Calculated properties

[MACE-MPA-0 (machine-learned potential)] trigonal Ta6C2N (P312), +0.75% (0001) biaxial strain: cell volume per atom = 14 Å^3/atom